Computed values

marcasite-type RuAs2 [Pnnm], biaxially strained by +2% in the (001) plane, cell otherwise fixed / PBEsol / nearest-neighbor distance averaged over all atoms: 2.484 Å / shortest center-to-vertex distance in the Ru coordination polyhedron: 2.484 Å / maximum first-shell Ru–neighbour separation r_max: 2.497 Å
Cs2AgSbCl6 double perovskite [Fm-3m], biaxially strained by +3.6% in the (111) plane, cell otherwise fixed / r²SCAN / nearest-neighbor distance averaged over all atoms: 2.922 Å / shortest center-to-vertex distance in the Ag coordination polyhedron: 2.794 Å / maximum first-shell Ag–neighbour separation r_max: 2.794 Å
MgZn2O3 [I-4m2], +4.5% uniaxial strain along [001], other dimensions held / PBEsol / nearest-neighbor distance averaged over all atoms: 1.999 Å / shortest center-to-vertex distance in the O coordination polyhedron: 1.997 Å / maximum first-shell O–neighbour separation r_max: 2.006 Å
antiperovskite Ca3NBi [Pm-3m], on the lattice of Ca3NSb / PBEsol / nearest-neighbor distance averaged over all atoms: 2.605 Å / avg. NN distance at the Bi site (12 neighbors): 3.402 Å
Li2CN2 [I4/mmm], strained +5.4% in shear between [100] and [001] / PBEsol / nearest-neighbor distance averaged over all atoms: 1.563 Å / shortest center-to-vertex distance in the N coordination polyhedron: 1.235 Å / maximum first-shell N–neighbour separation r_max: 1.235 Å
rock-salt NaCl [Fm-3m], constrained to the AgCl lattice / PBEsol / nearest-neighbor distance averaged over all atoms: 2.725 Å / avg. NN distance at the Na site (6 neighbors): 2.725 Å
hexagonal MoP, -1.5% axial strain along [11-20] at fixed cross-section / PBEsol / nearest-neighbor distance averaged over all atoms: 2.426 Å / shortest center-to-vertex distance in the Mo coordination polyhedron: 2.426 Å / maximum first-shell Mo–neighbour separation r_max: 2.432 Å
YAu [Pm-3m], constrained to the YRh lattice / PBEsol / nearest-neighbor distance averaged over all atoms: 2.930 Å / avg. NN distance at the Au site (8 neighbors): 2.930 Å
HfNbC2 [P4/mmm], constrained to the TaNbC2 lattice / PBEsol / nearest-neighbor distance averaged over all atoms: 2.216 Å / avg. NN distance at the Hf site (6 neighbors): 2.222 Å
Ta3Si [Pm-3n], on the lattice of V3Si / PBEsol / nearest-neighbor distance averaged over all atoms: 2.393 Å / avg. NN distance at the Ta site (14 neighbors): 2.702 Å
ZrVC [R3m], constrained to the ZrTiC lattice / PBEsol / nearest-neighbor distance averaged over all atoms: 2.144 Å / avg. NN distance at the V site (3 neighbors): 2.058 Å
Ta2Si [I4/mcm], biaxially strained by +3% in the (110) plane, cell otherwise fixed / PBEsol / nearest-neighbor distance averaged over all atoms: 2.643 Å / shortest center-to-vertex distance in the Ta coordination polyhedron: 2.647 Å / maximum first-shell Ta–neighbour separation r_max: 3.342 Å
Ta2VN3 [P-6m2], constrained to the Ta2NbN3 lattice / PBEsol / nearest-neighbor distance averaged over all atoms: 2.203 Å / avg. NN distance at the V site (6 neighbors): 2.161 Å
NiRhAl2 [P4/mmm], constrained to the TiRhAl2 lattice / PBEsol / nearest-neighbor distance averaged over all atoms: 2.739 Å / avg. NN distance at the Ni site (12 neighbors): 2.740 Å
cubic AlP, biaxially strained by +1% in the (001) plane, cell otherwise fixed / PBEsol / nearest-neighbor distance averaged over all atoms: 2.387 Å / shortest center-to-vertex distance in the P coordination polyhedron: 2.387 Å / maximum first-shell P–neighbour separation r_max: 2.387 Å
Zr2HfCN2 [I4/mmm], constrained to the Ti2HfCN2 lattice / PBEsol / nearest-neighbor distance averaged over all atoms: 2.145 Å / avg. NN distance at the Zr site (6 neighbors): 2.182 Å
TiZrVC2 [R3m], on the lattice of TiTaVC2 / PBEsol / nearest-neighbor distance averaged over all atoms: 2.080 Å / avg. NN distance at the Zr site (3 neighbors): 2.176 Å
perovskite-type LuRh3B, constrained to the ScRh3B lattice / PBEsol / nearest-neighbor distance averaged over all atoms: 2.204 Å / avg. NN distance at the Lu site (12 neighbors): 2.878 Å
SrMg2N2 [P-3m1], on the lattice of CaMg2N2 / r²SCAN / nearest-neighbor distance averaged over all atoms: 2.217 Å / avg. NN distance at the Sr site (6 neighbors): 2.645 Å
MgAl2GeN4 [I-4], on the lattice of MgGa2GeN4 / PBEsol / nearest-neighbor distance averaged over all atoms: 1.933 Å / avg. NN distance at the Al site (4 neighbors): 1.925 Å
AuSn3 [Pm-3m], constrained to the AuCu3 lattice / PBEsol / nearest-neighbor distance averaged over all atoms: 2.626 Å / avg. NN distance at the Sn site (12 neighbors): 2.626 Å
antifluorite K2Se [Fm-3m], on the lattice of K2S / PBEsol / nearest-neighbor distance averaged over all atoms: 3.180 Å / avg. NN distance at the Se site (8 neighbors): 3.180 Å
B2 CdAg, constrained to the MgAg lattice / PBEsol / nearest-neighbor distance averaged over all atoms: 2.842 Å / avg. NN distance at the Cd site (8 neighbors): 2.842 Å
TiSi3C4 [P-4m2], biaxially strained by +2% in the (001) plane, cell otherwise fixed / PBEsol / nearest-neighbor distance averaged over all atoms: 1.931 Å / shortest center-to-vertex distance in the Si coordination polyhedron: 1.912 Å / maximum first-shell Si–neighbour separation r_max: 1.935 Å
β1-Ni3Si, -2.4% axial strain along [110] at fixed cross-section / PBEsol / nearest-neighbor distance averaged over all atoms: 2.389 Å / shortest center-to-vertex distance in the Si coordination polyhedron: 2.389 Å / maximum first-shell Si–neighbour separation r_max: 2.447 Å
Na [Im-3m], started as I-43d / PBEsol (remark: doubtful) / nearest-neighbor distance averaged over all atoms: 3.586 Å / unit cell dimension a: 4.140 Å / shortest distance between sodium and a neighbouring atom: 3.586 Å; vs experimental value: a = 4.23 Å (bcc, near the 23 K bcc-hcp transformation)
SrF2 [Fm-3m], on the lattice of HgF2 / PBEsol / nearest-neighbor distance averaged over all atoms: 2.403 Å / avg. NN distance at the Sr site (8 neighbors): 2.403 Å
NiAl [P4/mmm], constrained to the TiAl lattice / PBEsol / nearest-neighbor distance averaged over all atoms: 2.797 Å / avg. NN distance at the Ni site (12 neighbors): 2.815 Å
Pt [Fm-3m], +2.4% shear strain between [110] and [001] / PBEsol / nearest-neighbor distance averaged over all atoms: 2.747 Å / shortest center-to-vertex distance in the Pt coordination polyhedron: 2.747 Å / maximum first-shell Pt–neighbour separation r_max: 2.794 Å
La2O2Te [I4/mmm], biaxially strained by +4.5% in the (001) plane, cell otherwise fixed / PBEsol / nearest-neighbor distance averaged over all atoms: 2.664 Å / shortest center-to-vertex distance in the La coordination polyhedron: 2.409 Å / maximum first-shell La–neighbour separation r_max: 2.409 Å
zinc-blende ZnO, biaxially strained by +4.5% in the (111) plane, cell otherwise fixed / PBEsol / nearest-neighbor distance averaged over all atoms: 2.015 Å / shortest center-to-vertex distance in the O coordination polyhedron: 2.015 Å / maximum first-shell O–neighbour separation r_max: 2.040 Å
TiAgGa2 [P3m1], on the lattice of TiAgAl2 / r²SCAN / nearest-neighbor distance averaged over all atoms: 2.796 Å / avg. NN distance at the Ga site (12 neighbors): 2.843 Å